| crystal | symmetry | method | result |
|---|---|---|---|
| WC gate on 2.3-nm-thick HfO2 and 0.5-nm-thick SiO2 with a capping plane containing 1 Y and an oxygen plane containing 3 N | - | drift-diffusion with the PBEsol/HSE06 barrier | Vth 0.366 V |
| Ir/Rh/Ir(111) at −0.3% strain, 180 °C | - | VASP (RPBE) | centre of gravity of the d band -2.01 eV; energy change of the most favourable swap with the second atomic layer 0.00 eV; E_ads,CO -1.65 eV; atop M–CO stretch frequency 524 cm⁻¹; C–O stretching wavenumber of CO adsorbed at a top site 2057 cm⁻¹ |
| CsAg3MgTe3 | Pmm2 | r2SCAN+rVV10 | net spin moment 0.00 μB/atom |
| CeSr2O4 | Pbam | r2SCAN+U | ρ_calc 5.50 g cm⁻³; E_hull (compound itself excluded from the hull) -36 meV per atom |